Computed values

With RPBE at r2SCAN's lattice, we obtain for the H_{i}–N_{O} pair in m-hafnium oxide (charge 0, at a 3-fold site of O, C1 symmetry, local vibrational mode: the 2nd highest of 2, a bend or wag of H across its bond to N) an ω_harm of 875 1/cm.